compound & space group & functional & mean electron effective mass [electron masses] \\
\hline
BaAgBiS3 & P21/m, monoclinic & rev-vdW-DF2 & 0.37 \\